Calculated properties

| formula | space group | method | mean atomic volume [A^3/atom] |
|---|---|---|---|
| CaAl2Te4 | I422 | rev-vdW-DF2 | 31.8 |
| MoRu2Ni | P-6m2 | vdW-DF-cx | 13.4 |